We ran r2SCAN on r2SCAN+rVV10 geometries on a free-standing (101) film of 8 cation layers cut from polar orthorhombic (Pca21) ZrO2 (polar axis c, with 1 NH3 taken up on each face per 37 Å² cell) (remark: not checked against measurements; it may have no barrier to the lower form; sensitive to the arrangement of H; only metastable) and found that its electron potential energy in vacuum outside the positive polar surface minus that outside the negative one is -1.28 eV.
We ran HSE06 on r2SCAN+rVV10 geometries on a free-standing HfO₂ slab (parent phase: polar orthorhombic Pca21, orientation: (101), cation layers: 8) (polarized along c, with F⁻ and H⁺ adsorbed on the positive and negative surfaces respectively, each at a coverage of 1 per 36 Å²) (remark: not checked against measurements; sensitive to the arrangement of H) and found that its electron potential energy in vacuum outside the positive polar surface minus that outside the negative one is 0.99 eV and its ΔIP vs. bare film (bulk VBM reference, mean of both surfaces) is -0.19 eV.
When a free-standing (101) film of 8 cation layers cut from polar orthorhombic (Pca21) Hf0.5Zr0.5O2 (polar axis c, Hf and Zr in alternate planes, with 1 × (NH2⁻ added on the positive face and H⁺ added on the negative face) per 37 Å² cell) is calculated with LDA on r2SCAN+rVV10 geometries (remark: not checked against measurements; sensitive to the arrangement of H), the electron potential energy in vacuum outside the positive polar surface minus that outside the negative one is 0.31 eV.
We ran r2SCAN+rVV10 on an isolated AlN(0001) slab of 6 cation planes built from the P6_3mc wurtzite phase (2×2 slab, F⁻ on the positive side and H⁺ on the negative side, each at a coverage of 3 per 33 Å²) (remark: not checked against measurements; sensitive to the arrangement of H) and found that its electron potential energy in vacuum outside the positive polar surface minus that outside the negative one is 5.37 eV.